Computed values

When Ru replacing Zr in monoclinic zirconium(IV) oxide in P21/c, monoclinic (total spin moment of 0 μB in the -2 charge state and 1 μB in the -3 charge state) is calculated with r2SCAN (remark: a lower electronic state was found; one charge is never the lowest (negative U); one charge would lose its carrier to a band; such energies were too low in their lab check), the vertical photoionization energy for electron emission from charge state -3 is 2.15 eV.